Calculated properties

[DFT-r2SCAN] monoclinic hafnium oxide in P21/c, #14, interstitial hydrogen paired with an oxygen self-interstitial (H_i–O_i), charge state +1, at the O site coordinated by 3 Hf at 2.04–2.14 Å: atoms-in-molecules (AIM) charge of one oxygen atom 0.8 Å from the defect's center = -1.33 e, atoms-in-molecules (AIM) charge of one oxygen atom 1.7 Å from the defect's center = -0.71 e, atoms-in-molecules (AIM) charge of one hafnium atom 1.7 Å from the defect's center = 2.65 e, atoms-in-molecules (AIM) charge of one hafnium atom 2.2 Å from the defect's center = 2.66 e, atoms-in-molecules (AIM) charge of one oxygen atom 2.2 Å from the defect's center = -1.35 e, atoms-in-molecules (AIM) charge of one hafnium atom 2.4 Å from the defect's center = 2.64 e
[r2SCAN on r2SCAN+rVV10 geometries] α-cristobalite SiO2(101) with 4.9 single silanols per nm², O atom (in C9H17HfN2O3; bonded to O and C; accepting an H bond from O) of the adsorbed product of the step O-Hf(C5H5)(NMe2)2* + O3 → O-Hf(NMe2)2(C5H5O3)* (earlier: HfCp(NMe2)3 binds at O-H and loses NMe2 as HNMe2), coverage 0.61 per nm² (remark: the product may have lower forms): O Bader charge (ground state) = -0.57 e
[r2SCAN on r2SCAN+rVV10 geometries] amorphous Al2O3 with 7.2 OH per nm², surface O atom (bonded to H and Al, and to Si of the adsorbate; 0.2 Å below the adsorbate-free surface's top heavy atom) beside intact adsorbed SiH2Cl2, coverage 0.90 per nm² (remark: one small patch, and a learned potential made the glass; the surface is metastable, as it has a lower form; a bond of the surface opens): O Bader charge (ground state) = -1.46 e, Bader charge on core-ionised O, counting the hole's positive charge = -0.91 e